Computed values

According to r²SCAN+rVV10, Pt(NH3)4Cl2·4NH3 (space group P21/c) has a formation energy from the elements of -0.47 eV per atom. At the r²SCAN level, K₄IrO₄ (space group C2/m) shows a highest spin moment in any atom-centred sphere of 1.17 μB. According to r²SCAN, Mg₄Pd₁₅Bi (space group P4/mmm) has a formation energy from the elements of -0.42 eV per atom. According to r²SCAN+rVV10, Mn₂AsTe₂ (space group R-3m) has a magnetic polarization J of 0.73 T and an electron spin polarisation at εF of 74 %.